DFT results

ordered Hf₂Se₀.₅S₀.₅ [P-6m2], neutral selenium on the sulfur site, 24-atom simulation cell, with respect to the elemental phases by HSE (remark: doubtful: it includes the strain energy of another functional's geometry) → E_f 0.73 eV
Hf2TaMoSi2 [Pmc21], neutral Mo-on-Hf antisite (9-fold site), 24-atom cell, from the pure elements by r2SCAN+SOC → E_f 1.93 eV
NbRuIr2 [P4/mmm], neutral Ir vacancy, 32-atom cell, from the pure elements by r2SCAN+D3(BJ)+SOC → E_f 3.72 eV
LiRuBi₂O₆ [P2₁/c], neutral bismuth on the lithium site, 40-atom simulation cell, with respect to the elemental phases by r²SCAN (remark: not the ground state) → E_f 3.07 eV
Hf₄CN₃ [C2/m], neutral missing carbon atom, 48-atom simulation cell, with respect to the elemental phases by HSE (remark: doubtful: it includes the strain energy of another functional's geometry) → E_f 2.23 eV
In₈N₅P₃ [Pm], neutral interstitial copper atom, 32-atom simulation cell, with respect to the elemental phases by HSE (remark: doubtful: it includes the strain energy of another functional's geometry) → E_f 1.04 eV
Hf₂ZrNbN₄ [I-4m2], neutral interstitial nitrogen, 32-atom simulation cell, with respect to the elemental phases by HSE (remark: doubtful: it includes the strain energy of another functional's geometry) → E_f 3.10 eV
CoGa₄Al [I4/mcm], neutral aluminum on the gallium site, 24-atom simulation cell, with respect to the elemental phases by r2SCAN-L (remark: doubtful: it includes the strain energy of another functional's geometry) → E_f -0.19 eV
SrLu₂O₄ [Cmcm], neutral lutetium on the strontium site, 28-atom simulation cell, with respect to the elemental phases by PET-OMat-S (machine-learned potential) → E_f 0.18 eV
Ta₂NbMoCo₈ [P3m1], neutral missing cobalt atom (site 1 of 4), 36-atom simulation cell, with respect to the elemental phases by GGA-PBEsol → E_f 2.10 eV
GeBrAt [P3m1], neutral At-on-Br antisite, 27-atom cell, from the pure elements by PET-MAD-S 1.6 (machine-learned potential) (remark: doubtful: it includes the strain energy of another functional's geometry) → E_f 0.74 eV
Ga2NAs [Cm], neutral Ga vacancy (next to 1 N), 32-atom cell, from the pure elements by PET-OMAD-S (machine-learned potential) → E_f 1.36 eV